Computed values

According to HSE06 hybrid DFT, FeMg2BaH8 (No. 164) has a theoretical largest gap near EF of 3.515 eV and a theoretical energy separation between the highest filled and lowest empty states of 3.515 eV.